Computed values

MnCo$_7$ intermetallic (space group Fm-3m, #225), (110) plane strained biaxially by +1% / MEAM (force field) / volume: 11 Å³ per atom